Q: What does PBEsol give for w-Al0.67Sc0.33N:Ga with Ga at 8.33% of cation sites ((0001) film at +3% biaxial strain, one quasi-random Al28Sc16Ga4N48 cell) (remark: the same calculation in r2SCAN+rVV10 missed its lab check)?
A: The electromechanical coupling factor kt² is 44.3 %.

Task: estimate the r2SCAN+rVV10 result for wurtzite-type AlN doped with beryllium on 8.33% of the cation sites and oxygen on 8.33% of the anion sites (stress-free, one quasi-random Al44Be4N44O4 cell) (remark: this method missed its lab check).
Answer: electromechanical coupling factor kt² 7.8 %

Task: estimate the r2SCAN result for wurtzite AlN alloyed with Mg and Ti at 4.17% and 4.17% of the cation sites, respectively (stress-free, one quasi-random Al44Mg2Ti2N48 cell) (remark: the same calculation in r2SCAN+rVV10 missed its lab check).
Answer: electromechanical coupling factor kt² 7.4 %

Q: What does PBEsol give for w-GaN:B with B at 12.5% of cation sites (stress-free, one quasi-random Ga42B6N48 cell) (remark: not checked against measurements; functionals disagree widely)?
A: The electromechanical coupling factor kt² is 0.4 %.

Q: What does PBEsol give for wurtzite AlN alloyed with Ca and Zr at 25% and 25% of the cation sites, respectively (stress-free, one quasi-random Al24Ca12Zr12N48 cell) (remark: the same calculation in r2SCAN+rVV10 missed its lab check)?
A: The electromechanical coupling factor kt² is 31.7 %.

Q: What does r2SCAN+rVV10 give for wurtzite AlN alloyed with Mg and Ti at 8.33% and 8.33% of the cation sites, respectively ((0001) film at +3% biaxial strain, one quasi-random Al40Mg4Ti4N48 cell) (remark: this method missed its lab check)?
A: The electromechanical coupling factor kt² is 23.5 %.

Q: What does LDA give for wurtzite AlN with Mg on 16.7% of the cation sites and Si on 16.7% of the cation sites ((0001) film at -3% biaxial strain, one quasi-random Al32Mg8Si8N48 cell) (remark: the same calculation in r2SCAN+rVV10 missed its lab check)?
A: The electromechanical coupling factor kt² is 3.1 %.

Task: estimate the HSE06 result for wurtzite GaN with Sr on 12.5% of the cation sites and Ti on 12.5% of the cation sites (stress-free, one quasi-random Ga36Sr6Ti6N48 cell) (remark: not checked against measurements).
Answer: electromechanical coupling factor kt² 2.2 %

Task: estimate the r2SCAN result for wurtzite AlN with Er on 41.7% of the cation sites (stress-free, one quasi-random Al28Er20N48 cell) (remark: the same calculation in r2SCAN+rVV10 missed its lab check).
Answer: electromechanical coupling factor kt² 16.3 %

Task: estimate the PBEsol result for wurtzite AlN alloyed with Mg and Ta at 25% and 12.5% of the cation sites, respectively ((0001) film at -1% biaxial strain, one quasi-random Al30Mg12Ta6N48 cell) (remark: the same calculation in r2SCAN+rVV10 missed its lab check).
Answer: electromechanical coupling factor kt² 12.1 %

Q: What does r2SCAN give for wurtzite GaN alloyed with Mg and Nb at 25% and 12.5% of the cation sites, respectively (stress-free, one quasi-random Ga30Mg12Nb6N48 cell) (remark: not checked against measurements)?
A: The electromechanical coupling factor kt² is 4.5 %.

Task: estimate the r2SCAN result for wurtzite ZnO with Mg on 50% of the cation sites ((0001) film at +3% biaxial strain, one quasi-random Zn24Mg24O48 cell) (remark: not checked against measurements).
Answer: electromechanical coupling factor kt² 42.5 %

Task: estimate the LDA result for wurtzite GaN alloyed with Zn and Ge at 16.7% and 16.7% of the cation sites, respectively (stress-free, one quasi-random Ga32Zn8Ge8N48 cell) (remark: not checked against measurements).
Answer: electromechanical coupling factor kt² 1.4 %

Q: What does LDA give for wurtzite AlN with Sc on 33.3% of the cation sites ((0001) film at -2% biaxial strain, one quasi-random Al32Sc16N48 cell) (remark: the same calculation in r2SCAN+rVV10 missed its lab check)?
A: The electromechanical coupling factor kt² is 13.5 %.

Q: What does r2SCAN+rVV10 give for wurtzite AlN alloyed with Zn and Si at 16.7% and 16.7% of the cation sites, respectively ((0001) film at -1% biaxial strain, one quasi-random Al32Zn8Si8N48 cell) (remark: this method missed its lab check)?
A: The electromechanical coupling factor kt² is 3.0 %.

Task: estimate the r2SCAN+rVV10 result for wurtzite GaN alloyed with Li and Zr at 2.08% and 4.17% of the cation sites, respectively (stress-free, one quasi-random Ga45Zr2LiN48 cell) (remark: not checked against measurements).
Answer: electromechanical coupling factor kt² 2.5 %

Q: What does r2SCAN+rVV10 give for wurtzite AlN alloyed with Mg and Zr at 4.17% and 4.17% of the cation sites, respectively (stress-free, one quasi-random Al44Mg2Zr2N48 cell) (remark: this method missed its lab check)?
A: The electromechanical coupling factor kt² is 8.9 %.

Task: estimate the PBEsol result for w-Al0.67Sc0.33N:La with La at 16.7% of cation sites ((0001) film at 0% biaxial strain, one quasi-random Al24Sc16La8N48 cell) (remark: the same calculation in r2SCAN+rVV10 missed its lab check).
Answer: electromechanical coupling factor kt² 15.3 %

Q: What does LDA give for wurtzite GaN with Zn on 8.33% of the cation sites and Si on 8.33% of the cation sites ((0001) film at 0% biaxial strain, one quasi-random Ga40Zn4Si4N48 cell) (remark: not checked against measurements)?
A: The electromechanical coupling factor kt² is 1.5 %.

Task: estimate the r2SCAN result for w-Ga0.75Sc0.25N:Al with Al at 8.33% of cation sites (stress-free, one quasi-random Ga32Sc12Al4N48 cell) (remark: not checked against measurements).
Answer: electromechanical coupling factor kt² 7.2 %

Q: What does r2SCAN give for wurtzite ZnO alloyed with Na and Y at 4.17% and 4.17% of the cation sites, respectively (stress-free, one quasi-random Zn44Na2Y2O48 cell) (remark: not checked against measurements)?
A: The electromechanical coupling factor kt² is 11.7 %.

Task: estimate the r2SCAN result for w-Al0.75Sc0.25N:In with In at 12.5% of cation sites (stress-free, one quasi-random Al30Sc12In6N48 cell) (remark: the same calculation in r2SCAN+rVV10 missed its lab check).
Answer: electromechanical coupling factor kt² 12.5 %

Task: estimate the PBEsol result for wurtzite GaN alloyed with Ca and Ge at 25% and 25% of the cation sites, respectively (stress-free, one quasi-random Ga24Ca12Ge12N48 cell) (remark: not checked against measurements).
Answer: electromechanical coupling factor kt² 4.3 %

Task: estimate the r2SCAN result for wurtzite ZnO with Na on 4.17% of the cation sites and In on 4.17% of the cation sites (stress-free, one quasi-random Zn44Na2In2O48 cell) (remark: not checked against measurements).
Answer: electromechanical coupling factor kt² 9.5 %